Calculated properties

r2SCAN shifted to the HSE06 gap with spin–orbit coupling run on Bi2BrIO2 (space group P4mm, No. 99) finished: calculated onset above band gap = 0.54 eV, onset of direct absorption at 10 per μm = 2.97 eV, direct absorption at 589 nm = 0.00 per μm, efficiency of an ideal solar cell 0.5 μm thick by direct absorption = 11.4 %
r2SCAN+rVV10 shifted to the HSE06 gap run on LaBiS3 (space group P21/m) finished: calculated onset above band gap = 0.10 eV, onset of direct absorption at 10 per μm = 2.75 eV, direct absorption at 589 nm = 1.3 per μm, efficiency of an ideal solar cell 0.5 μm thick by direct absorption = 20.5 %
r2SCAN+rVV10 shifted to the HSE06 gap run on CsKNpS3 (space group C2/c, No. 15) finished: calculated onset above band gap = 0.16 eV, onset of direct absorption at 10 per μm = 2.45 eV, direct absorption at 589 nm = 0.00 per μm, efficiency of an ideal solar cell 0.5 μm thick by direct absorption = 14.4 %
r2SCAN shifted to the HSE06 gap run on Ra2AcRuO6 (space group R-3) finished: calculated onset above band gap = 0.50 eV, onset of direct absorption at 10 per μm = 3.12 eV, direct absorption at 589 nm = 0.00 per μm, efficiency of an ideal solar cell 0.5 μm thick by direct absorption = 4.6 %